{"compound": "[CaCl(OH)(H2O)4] dissolved in water", "system": "octahedral coordination, spin singlet", "method": "B3LYP-D4/C-PCM with 12 explicit outer waters", "remark": "a species may have a lower form", "mean length of the Ca–Cl bonds [Å]": 2.766, "⟨r(Ca–O_OH)⟩ [Å]": 2.293, "average calcium–water bond length [Å]": 2.418, "count of donated hydrogen bonds to outer-sphere water": 8, "total number of HBs accepted from the outer solvating waters": 6}